DFT results

1. tetragonal Al1 Ba1 Ga1 Te4 in P4/nbm, Mg-on-Al substitution, defect formation energy minimized over growth conditions: r²SCAN+rVV10 with HSE06 band edges formation energy with Fermi level in mid gap 0.46 eV